{"compound": "ilmenite MgTiO₃", "method": "MACE-MPA-0 (machine-learned potential)", "minimum optical phonon frequency ω_min at the Γ point (imaginary modes negative) [1/cm]": 211.4}
{"compound": "ZrCrN₂", "space_group": "#187", "method": "PET-OMat-S (machine-learned potential)", "minimum optical phonon frequency ω_min at the Γ point (imaginary modes negative) [1/cm]": 106.1}
{"compound": "Ca₂ZrTiO₆", "space_group": "#87", "method": "MACE-MPA-0 (machine-learned potential)", "minimum optical phonon frequency ω_min at the Γ point (imaginary modes negative) [1/cm]": -147.0}
{"compound": "CaCdGeSe₃", "space_group": "#174", "method": "PBE", "minimum optical phonon frequency ω_min at the Γ point (imaginary modes negative) [1/cm]": -165.7}
{"compound": "In₄P₂AsSb", "space_group": "#6", "method": "PET-OMat-S+D3(BJ) (machine-learned potential)", "minimum optical phonon frequency ω_min at the Γ point (imaginary modes negative) [1/cm]": 27.75}
{"compound": "Y2Fe2O3S3", "space_group": "P-4m2", "method": "CHGNet 0.3.0 (machine-learned potential)", "minimum optical phonon frequency ω_min at the Γ point (imaginary modes negative) [1/cm]": -132.9}
{"compound": "rock-salt InN", "system": "+0.75% axial strain in the [001] direction", "method": "LDA", "minimum optical phonon frequency ω_min at the Γ point (imaginary modes negative) [1/cm]": 246.7}
{"compound": "O3-NaRhO₂", "system": "biaxially strained by -3% in the (0001) plane", "method": "PBEsol", "minimum optical phonon frequency ω_min at the Γ point (imaginary modes negative) [1/cm]": 182.7, "relative permittivity ε_r (electronic contribution, averaged over directions)": 6.480, "n_∞ (orientational average)": 2.546}